AuGeSiP3 (space group Cm)
functional: r2SCAN meta-GGA
remark: without LO-TO splitting
maximum zone-center phonon frequency (no LO-TO splitting): 491 cm^-1